Calculated properties

Formula & Symmetry & Functional & Cell volume per atom [Å3/atom] \\
\hline
HfGe$_{2}$O$_{6}$ & P$\bar{3}$1m & PBEsol & 10.4 \\
LaIrSe$_{3}$ & Pnma & r²SCAN & 22.4 \\
PbSnGe$_{2}$Se$_{4}$ & Pm & r²SCAN & 27.1 \\
Sc$_{2}$BrF$_{5}$ & P4/mmm & r²SCAN & 18.9 \\
Se$_{5}$S & P1 & r2SCAN+rVV10 & 26.6 \\
Ni3PdSe2 & Pmma & r²SCAN & 14.2 \\
ScZrAs$_{2}$ & R$\bar{3}$m & r²SCAN & 20.3 \\
W8HSe16 & P-6m2 & r²SCAN & 20.9 \\
Pr$_{3}$RhTe$_{4}$ & R3m & r2SCAN+rVV10 & 33.7 \\
Pd2VO6 & P42/mnm & r²SCAN & 10.3 \\
InSeBr & R3m & HSE06+D3 & 27.2 \\
Rb$_{3}$Ga$_{2}$AlTe$_{6}$ & C2/c & r2SCAN+rVV10 & 37.3 \\
SrNdAlGeO6 & P4/n & r²SCAN & 10.8 \\
RbIr$_{4}$Al$_{3}$Sb & P4/nmm & r2SCAN+rVV10 & 18.2 \\
K$_{8}$Tl$_{3}$Nb$_{2}$O$_{6}$F$_{9}$ & I4/mmm & r²SCAN & 18.1 \\
NaGd$_{2}$O$_{2}$ & I4/mmm & r2SCAN+rVV10 & 25.3 \\
Y4Sb3O & I-42d & r²SCAN & 26.4 \\
BiMg2VO6 & Cmcm & r²SCAN & 13.3 \\
Bi$_{15}$Te$_{22}$ & Cm & r2SCAN+rVV10 & 41.8 \\
Ta8W7Au6 & Fmmm & r²SCAN & 16.9 \\
Hf$_{2}$ZrSe$_{6}$ & P$\bar{3}$1m & r2SCAN+D4 & 25.8 \\
LiInSeS & Pna2$_{1}$ & r2SCAN+rVV10 & 24.2 \\
FeTa35N18 & Cm & r²SCAN & 13.2 \\
Cd$_{7}$ZnSe$_{8}$S$_{8}$ & R3 & r²SCAN & 22.5 \\